First-principles data

CoFe [C2/m] was studied in r2SCAN+SOC, where its magnetic anisotropy constant equals 0.082 MJ/m³, its magnetic anisotropy energy equals 0.0058 meV per magnetic atom, its magnetic anisotropy field equals 0.086 T, its magnetic hardness parameter equals 0.13, its bound on the energy product equals 159 kJ/m³ and its spin magnetisation equals 2.40 T. When Fe0.5Co0.5 (alloy) is measured, the magnetic anisotropy constant is -0.0068 MJ/m³ (293 K, K1; composition in %). When CoFe (phase not stated) is measured, the saturation magnetisation is 2.4 T (approximate value, 50% Co).